| compound | space group | system | theory | result |
|---|---|---|---|---|
| MoZrN2 | P-6m2 | - | DFT (PBE) | ΔEf -0.90 eV/atom |
| ordered Ta1.5Nb0.5CrN3 | Pm | moments aligned ferromagnetically | DFT (PBE) | magnetic moment 0.21 μ_B/atom |